First-principles data

According to DD-r2SCANH, Br6HgSbTl (space group P312) has a theoretical band gap of 3.14 eV.